Crystal & Symmetry & System & Functional & Remark & Result \\
\hline
wurtzite OZn & P6$_3$mc, #186 & complex formed by Na on the Zn site and S on the O site (Na$_{\mathrm{Zn}}$–S$_{\mathrm{O}}$), charge +1, C1 symmetry, local vibrational mode: the 3rd highest of 3 found about its light atoms, an asymmetric Zn-S-Na stretch, in a phonon gap & HSE06 at r2SCAN's lattice & its lab check passed, but had no case like this & harmonic wavenumber ν̃ 302 cm⁻¹ \\
cubic AsB & F$\bar{4}$3m, #216 & complex formed by C on the As site and C on the As site (C$_{\mathrm{As}}$–C$_{\mathrm{As}}$), charge 0, Cs symmetry, local vibrational mode: the 4th highest of 12 found about its light atoms & r2SCAN meta-GGA & the structure may be metastable in r2SCAN; a nearby empty level may soften the modes too much; further local modes may be missing; may lie within the host's longitudinal optical band & harmonic wavenumber ν̃ 752 cm⁻¹ \\
α-cristobalite SiO2(101) with 4.9 single silanols per nm² & - & gain peak (mostly the antisymmetric deformation of CH3 bonded to N) in the infrared difference spectrum (after less before, reacting groups only, field normal to the surface, 20 cm-1 line width) of the step O-HfCl3* + Me2NNH2 → O-HfCl2(NHNMe2)* + HCl (earlier: HfCl4 binds at O-H and loses Cl as HCl), 1.6 nm² cell & r2SCAN+rVV10 & such values missed their lab check in r2SCAN+rVV10; the product may have lower forms & band position (harmonic approximation) 1492 cm⁻¹ \\
wurtzite AlN & - & complex formed by B on the Al site and the N self-interstitial (B$_{\mathrm{Al}}$–N$_{\mathrm{i}}$), charge +2, Cs symmetry, local vibrational mode: the highest of 5, shared by the defect's N and B & HSE06 at r2SCAN's lattice & - & harmonic wavenumber ν̃ 1377 cm⁻¹ \\
β-Si3N4(10-10) with 4.5 NH2 and 4.5 NH per nm² & - & band of the free N-H stretch of hydrogen-bonded NH2 bonded to Hf and Si (one mode per cell) at the reacting site after the step N-H* + Hf(NMe2)4 → N-Hf(NMe2)3* + HNMe2, 1.3 nm² cell & rev-vdW-DF2 & such values missed their lab check in r2SCAN+rVV10; the product may have lower forms & band position (harmonic approximation) 3352 cm⁻¹ \\
hydroxyl-terminated α-Al$_2$O$_3$(0001) (15.3 μ-OH/nm²) & - & band of the O-H stretch of hydrogen-bonded OH bonded to two Al (the higher in wavenumber of 2 such; one mode per cell) at the reacting site before the step O-SiMe3* + ZnEt2 → O-ZnEt* + SiMe3Et (earlier: SiMe3(NMe2) binds at O-H and loses NMe2 as HNMe2), 1.4 nm² cell & DFT (PBEsol) & such values missed their lab check in r2SCAN+rVV10 & band position (harmonic approximation) 3674 cm⁻¹ \\
Ir(111), with a quarter layer of O in fcc hollows (2×2) & - & band of the C-H stretch of CH2 bonded to two C (the 3rd highest in wavenumber of 3 such; one mode per cell) at the reacting site after the step Ru(EtCp)2 → C14H17Ru* + H* (Ru(EtCp)2 dissociates at a C-H bond of an ethyl's CH3), 1.0 nm² cell & DFT (PBEsol) & such values missed their lab check in r2SCAN+rVV10; the product may have lower forms & band position (harmonic approximation) 2736 cm⁻¹ \\
H-saturated Si(100)-2×1 (two H per dimer, one on each Si) & - & band of the bend of CH bonded to two C (the 7th highest in wavenumber of 9 such; one mode per cell) at the reacting site after the step Si-H* + SiPh(OMe)3 → Si-SiPh(OMe)2* + MeOH, 1.2 nm² cell & rev-vdW-DF2 & the product may have lower forms & band position (harmonic approximation) 838 cm⁻¹ \\
TiN(111), with a full layer of O in the places of the next N & - & band of the symmetric Ti-O stretch of O bonded to three Ti (the lower in wavenumber of 2 such; 11 modes per cell), 0.9 nm² cell & DFT (PBEsol) & such values missed their lab check in r2SCAN+rVV10; an idealized termination & intensity-weighted mean harmonic frequency 535 cm⁻¹ \\
4H-SiC & P63mc & S on Si's site, 4H polytype, charge 0, Cs symmetry, local vibrational mode: the 3rd highest of 4 found about its light atoms, mostly of atoms other than the defect's S, in a phonon gap & HSE06 at r2SCAN's lattice & its lab check passed, but had no case like this & harmonic wavenumber ν̃ 724 cm⁻¹ \\
diamond-cubic Ge & - & complex formed by N at a substitutional site and N at a substitutional site (N$_{\mathrm{Ge}}$–N$_{\mathrm{Ge}}$), at the measured lattice, charge 0, D3d symmetry, local vibrational mode: the 3rd highest of 3 & RPBE & the cell may be too small & vibrational wavenumber in the harmonic approximation using a cell with 64 sites and a single k point 297 cm⁻¹ \\
ZB AsGa & - & complex formed by Se on the As site and Si on the As site (Se$_{\mathrm{As}}$–Si$_{\mathrm{As}}$), charge 0, Cs symmetry, local vibrational mode: the 2nd highest of 3 & PBEsol at r2SCAN's lattice & - & vibrational wavenumber in the harmonic approximation using a cell with 64 sites and a single k point 394 cm⁻¹ \\
adsorbate-free Mo(110) & - & band of the C-H stretch of CH3 bonded to C (the higher in wavenumber of 2 such; one mode per cell) at the reacting site before the step Et* + H* → C2H6 (earlier: C2H6 dissociates at a bond to H), 1.1 nm² cell & r2SCAN+rVV10 & such values missed their lab check in r2SCAN+rVV10 & band position (harmonic approximation) 3039 cm⁻¹; band position with Morse anharmonic correction 2908 cm⁻¹; harmonic wavenumber after deuteration (H → D) 2206 cm⁻¹ \\
zinc-blende GaP & - & P self-interstitial (P$_{\mathrm{i}}$), charge 0, Cs symmetry, local vibrational mode: the highest of 3 found about its light atoms, mainly a stretch of P-P & PBEsol at r2SCAN's lattice & - & vibrational wavenumber in the harmonic approximation using a cell with 64 sites and a single k point 510 cm⁻¹ \\
α-GaN & - & complex formed by Be on the Ga site and Si on the Ga site (Be$_{\mathrm{Ga}}$–Si$_{\mathrm{Ga}}$), charge 0, Cs symmetry, local vibrational mode: the highest of 9, mainly a stretch of N-Si & PBEsol at r2SCAN's lattice & - & harmonic wavenumber ν̃ 785 cm⁻¹ \\
amorphous InGaZnO$_4$ surface with 6.9 OH groups per nm² & - & band of the bend of OH bonded to Ga (one mode per cell) at the reacting site after the step O-Si(SiCl3)Cl2* + H2O → O-Si(SiCl3)Cl(OH)* + HCl (earlier: Si2Cl6 binds at O-H and loses Cl as HCl; SiCl3 = trichlorosilyl), 1.2 nm² cell & DFT (PBEsol) & such values missed their lab check in r2SCAN+rVV10; one small patch, and a learned potential made the glass; another conformer than in r2SCAN+rVV10; the product may have lower forms & band position (harmonic approximation) 824 cm⁻¹ \\
bare Ag(111) & - & band of the antisymmetric deformation of CH3 bonded to Si (mixed with the antisymmetric deformation of CH3 bonded to N; 6 modes per cell) at the reacting site after the step SiMe3(NMe2) → SiMe3* + NMe2*, 1.2 nm² cell & r2SCAN+rVV10 & such values missed their lab check in r2SCAN+rVV10; the product may have lower forms & intensity-weighted mean harmonic frequency 1435 cm⁻¹; harmonic wavenumber after deuteration (H → D) 1036 cm⁻¹ \\
hydroxylated m-HfO$_2$($\bar{1}$11) with 2.3 terminal and 2.3 bridging OH groups per nm² & - & band of the bend of OH bonded to two Hf (the higher in wavenumber of 2 such; 2 modes per cell) at the reacting site before the step O-H* + MoF6 → O-MoF5* + HF, 1.3 nm² cell & r2SCAN+rVV10 & such values missed their lab check in r2SCAN+rVV10; other bonds also changed, which the equation doesn't show & intensity-weighted mean harmonic frequency 1083 cm⁻¹; harmonic wavenumber after deuteration (H → D) 786 cm⁻¹ \\
adsorbate-free Rh(111) & - & band of the antisymmetric C-H stretch of CH3 bonded to C (one mode per cell) at the reacting site before the step Et* + H* → C2H6 (earlier: C2H6 dissociates at a bond to H), 1.0 nm² cell & rev-vdW-DF2 & such values missed their lab check in r2SCAN+rVV10 & band position (harmonic approximation) 3012 cm⁻¹ \\
hexagonal La$_2$O$_3$(0001) hydroxylated to 10.0 OH groups per nm² & - & band of the Hf-O stretch of OH bonded to Hf and two La (mixed with the skeletal bend at La bonded to eight O; bend of OH bonded to three La; one mode per cell) at the reacting site before the step O-H* + O-HfCl3* → (O)2HfCl2* + HCl (earlier: HfCl4 binds at O-H and loses Cl as HCl), 1.2 nm² cell & r2SCAN+rVV10 & such values missed their lab check in r2SCAN+rVV10; one of several forms of this termination & band position (harmonic approximation) 471 cm⁻¹ \\
zinc-blende SiGe & F-43m & interstitial O next to interstitial O, an ordered alloy, charge 0, Cs symmetry, local vibrational mode: the 4th highest of 7, mainly a stretch of Ge-O & r2SCAN meta-GGA & - & harmonic wavenumber ν̃ 529 cm⁻¹; harmonic wavenumber ν̃ of the doubly ¹⁸O-labelled defect (both ¹⁶O replaced) 514 cm⁻¹ \\
CuAu-I ordered In$_{0.5}$Ga$_{0.5}$As & - & complex formed by Zn on the Ga site and the H interstitial (Zn$_{\mathrm{Ga}}$–H$_{\mathrm{i}}$), In and Ga in alternate (001) planes (the real alloy is mostly random), charge 0, Cs symmetry, local vibrational mode: the highest of 3, mainly a stretch of As-H & HSE06 at r2SCAN's lattice & - & vibrational wavenumber in the harmonic approximation using a cell with 64 sites and a single k point 2162 cm⁻¹ \\
tungstenite (S$_2$W) & P6$_3$/mmc, #194 & complex formed by N on the S site and a vacant W site (N$_{\mathrm{S}}$–Va$_{\mathrm{W}}$), 2H polytype, at the measured lattice, charge 0, Cs symmetry, local vibrational mode: the highest of 2 & HSE06 hybrid DFT & - & harmonic wavenumber ν̃ 704 cm⁻¹ \\
rutile SnO2 & P42/mnm & F on O's site next to N on O's site, charge 0, C2v symmetry, local vibrational mode: the 2nd highest of 3 & RPBE at r2SCAN's lattice & its lab check passed, but had no case like this; may lie within the host's longitudinal optical band & harmonic wavenumber ν̃ 779 cm⁻¹ \\
zinc-blende TeZn & - & complex formed by P on the Te site and the H interstitial (P$_{\mathrm{Te}}$–H$_{\mathrm{i}}$), charge 0, C3v symmetry, local vibrational mode: the highest of 7 found about its light atoms, mainly a stretch of P-H & RPBE at r2SCAN's lattice & the defect has a further local mode, which wasn't calculated & vibrational wavenumber in the harmonic approximation using a cell with 64 sites and a single k point 2223 cm⁻¹ \\
adsorbate-free Al(111) & - & band of the bend of CH bonded to Al and two C (mixed with the bend of CH bonded to two C; one mode per cell) at the reacting site after the step RuCp2 → Ru(C5H5)* + C5H5*, 1.1 nm² cell & DFT (PBEsol) & such values missed their lab check in r2SCAN+rVV10; the product may have lower forms & band position (harmonic approximation) 698 cm⁻¹ \\
zinc-blende SZn & - & complex formed by Cl on the S site and the H interstitial (Cl$_{\mathrm{S}}$–H$_{\mathrm{i}}$), charge 0, C2v symmetry, local vibrational mode: the highest of 4, an asymmetric Zn-H-Zn stretch & HSE06 at r2SCAN's lattice & rough, as the stretch pulls hard on its neighbours & vibrational wavenumber in the harmonic approximation using a cell with 64 sites and a single k point 1649 cm⁻¹ \\
bare Ru(0001) & - & band of the rock of CH3 bonded to Si (the lower in wavenumber of 2 such; 3 modes per cell) at the reacting site after the step SiMe3* → SiMe2* + Me* (earlier: SiMe3(NMe2) dissociates at its bond to NMe2), 1.0 nm² cell & DFT (PBEsol) & such values missed their lab check in r2SCAN+rVV10; the product may have lower forms & intensity-weighted mean harmonic frequency 680 cm⁻¹ \\